crystalline Zr3W on a-ZrO2
functional: r²SCAN
remark: a learned potential made the glass; this method failed its lab check
gate electrode EWF: 3.603 eV

crystalline Zr3Hf on amorphous Al2O3
functional: r²SCAN
remark: a learned potential made the glass; this method failed its lab check
gate electrode EWF: 3.562 eV

largely disordered Al3Zn on a-ZrO2, with 7 interfacial O atoms per nm²
functional: r²SCAN
remark: a learned potential made the glass; this method failed its lab check
gate electrode EWF: 3.477 eV

crystalline NbTiC2 on a-Al2O3, with 4.5 interfacial O atoms per nm²
functional: r²SCAN
remark: a learned potential made the glass; this method failed its lab check
gate electrode EWF: 4.090 eV